Calculated properties

| formula | symmetry | system | functional | remark | result |
|---|---|---|---|---|---|
| alpha-aluminum oxide | R-3c, rhombohedral | Si_Al-Y_Al complex, charge 0, spin 1/2, about C3 symmetry, nucleus: Al with 6 O at 1.83 to 2.01 Å, 3.39 Å from the atom with the most spin, mean of 3 alike | DD-PBE0 on HSE06 geometries | this charge is never the stable one | quadrupole coupling eQVzz/h of ²⁷Al 3.30 MHz; net spin on the atom (in its Voronoi cell) 0.002 electrons |
| wurtzite AlN | P63mc | Si on Al's site next to interstitial N, charge +1, spin 1/2, about Cs symmetry, nucleus: Al with 4 N at 1.87 to 1.89 Å, 4.21 Å from the atom with the most spin, mean of 2 alike | DD-PBE0 on HSE06 geometries | the sign means little, as η is near 1 | quadrupole coupling eQVzz/h of ²⁷Al 1.03 MHz |